DFT results

Task: estimate the r²SCAN+rVV10 result for monoclinic Ag2In4Ni2BiSb3 (C2, #5) (remark: doubtful: the cell and its end members may not have kept one structure).
Answer: mixing energy relative to AgIn2NiBi2 and AgIn2NiSb2 in the F222 structure -6.095 meV atom⁻¹

Task: estimate the GGA-PBEsol result for tetragonal BaLu2As2 (I4/mmm, #139).
Answer: lowest zone-center optical phonon frequency (negative if imaginary) 50.41 cm-1, phonon contribution to the basal-plane electrical resistivity at 300 K 66.19 uOhm cm, c-axis resistivity due to electron-phonon scattering at 300 K 56.67 uOhm cm, electron-phonon coupling constant λ 0.460 and electron mean free path at 300 K 3.466 nm

Task: estimate the r²SCAN result for orthorhombic V3Au5 (Amm2, #38) (on the lattice of V3Ir5) (remark: doubtful).
Answer: magnetic moment 0.29 μB per atom

Task: estimate the HSE06 result for orthorhombic GdCoSi3 (Fmm2, #42).
Answer: magnetic moment 1.39 μB per atom

Task: estimate the LDA result for hexagonal PbZnSSe (P6_3mc, #186).
Answer: m_e* 0.28 m_0

Q: What does HSE06 give for IrAgCuAl (F-43m)?
A: The DOS within ~0.2 eV of E_F is 0.284 states/eV per atom and the mean magnitude of the group velocity on the Fermi surface is 9.252 10⁵ m/s.

Task: estimate the HSE06 result for rhombohedral Mo3PdSe8 (R-3, #148).
Answer: cell volume per atom 20.0 A^3/atom

Task: estimate the SCAN result for tetragonal ScInAl2N4 (P-4m2, #115) (+0.8% biaxial strain in the (001) plane).
Answer: strain energy 0.416 meV atom⁻¹ and average in-plane normal stress (+ tensile, − compressive) 1.441 GPa

Task: estimate the GGA-PBEsol result for CsKGaInCl6 (R3).
Answer: hole eff. mass (directional harmonic avg.) 0.910 m_0, G_H 6.24 GPa, VRH Young's modulus 17.02 GPa, elastic constant C11 30.93 GPa and elastic constant C12 17.87 GPa

Q: What does LDA give for Ca3AlAsO3 (P63/mmc)?
A: The m_e* is 0.16 m_0.

Q: What does LAK give for rhombohedral Pb5SSeTe3 (R3m, #160) (remark: doubtful: it includes the strain energy of another functional's geometry)?
A: The formation enthalpy is -0.44 eV/atom.

Task: estimate the LDA result for orthorhombic ZrTi2O (Cmmm, #65).
Answer: formation enthalpy -1.72 eV/atom

Task: estimate the r²SCAN result for tetragonal Pb3MgSe4 (P4/mmm, #123).
Answer: m_e* 0.16 m_0

Task: estimate the HSE06+D3(BJ) result for monoclinic N2SeS2O2 (C2/c, #15).
Answer: lowest zone-center optical phonon frequency (negative if imaginary) 33.64 cm-1

Task: estimate the LDA result for tetragonal ZrCuGe2 (P4/nmm, #129).
Answer: formation enthalpy -0.58 eV/atom

Task: estimate the r²SCAN result for orthorhombic Cs2Li4BiSb (Pmm2, #25).
Answer: calculated band gap E_g 0.98 eV

Q: What does r²SCAN give for triclinic Li2TaNb5O16 (P1, #1)?
A: The formation enthalpy is -2.89 eV/atom.

Task: estimate the HSE06 result for LaAgPdAu (Pmmm) (on the lattice of LaRhPdAu).
Answer: calculated band gap E_g 0.00 eV

Q: What does revM11 give for BaSr2NiO4 (C2/c) (at 7.5 GPa)?
A: The magnetic moment is 0.25 μB per atom.

Q: What does AK13 give for rhombohedral NaYBi2O6 (R3, #146)?
A: The hole eff. mass (directional harmonic avg.) is 1.578 m_0.

Q: What does r²SCAN give for rhombohedral ZnCrO3 (R-3, #148)?
A: The formation enthalpy is -1.90 eV/atom.

Task: estimate the SCAN+rVV10 result for tetragonal W3Mo (P4/nmm, #129) (on the lattice of Ta3Mo) (remark: doubtful).
Answer: DOS within ~0.2 eV of E_F 0.463 states/eV per atom

Task: estimate the GGA-PBEsol result for YAg2Al3 (P6/mmm).
Answer: elastic constant C33 203.0 GPa, elastic constant C44 62.07 GPa, ν_VRH 0.242, polycrystalline P-wave velocity 5.587 km/s, polycrystalline shear wave velocity 3.259 km/s and θ_D from elastic constants 408.2 K

Task: estimate the HSE06+D3 result for SiSSe (Ima2) (at 2 GPa).
Answer: largest S–ligand distance in the first coordination shell 2.125 Å and ΔV/V -14.21 %

Task: estimate the PET-OMat-S (machine-learned potential) result for CdHfSb (P4/nmm).
Answer: cell volume per atom 24.0 A^3/atom

Task: estimate the r²SCAN+rVV10 result for 2H-NbS2 (-2.4% biaxial strain in the (0001) plane).
Answer: cell volume per atom 18.8 A^3/atom

Task: estimate the r²SCAN result for Li2BaCaAs2 (P-3m1) (remark: without LO-TO splitting).
Answer: highest optical phonon frequency at Γ 389 cm-1

Task: estimate the r²SCAN+rVV10 result for B2 HfNi (Pm-3m).
Answer: DOS within ~0.2 eV of E_F 0.816 states/eV per atom, mean magnitude of the group velocity on the Fermi surface 5.077 10⁵ m/s, polarization-averaged intraband plasma energy 6.067 eV and direction-averaged ρλ 7.202 10⁻¹⁶ Ω m²

Q: What does BEEF-vdW give for tetragonal LaScGa2 (P4/mmm, #123)?
A: The DOS within ~0.2 eV of E_F is 0.643 states/eV per atom and the mean magnitude of the group velocity on the Fermi surface is 3.581 10⁵ m/s.

Task: estimate the GGA-PBEsol result for monoclinic AlGa3P2Sb2 (C2, #5) (-2% biaxial strain in the (100) plane).
Answer: lowest zone-center optical phonon frequency (negative if imaginary) 65.88 cm-1

Q: What does MACE-MPA-0 (machine-learned potential) give for cubic NbMn4In (F-43m, #216) (remark: without LO-TO splitting)?
A: The highest optical phonon frequency at Γ is 208 cm-1.

Task: estimate the rMS-RPBEl result for rhombohedral KBe2BO3F2 (R32, #155) (-0.75% biaxial strain in the (10-10) plane).
Answer: strain energy 0.781 meV atom⁻¹ and average in-plane normal stress (+ tensile, − compressive) -0.904 GPa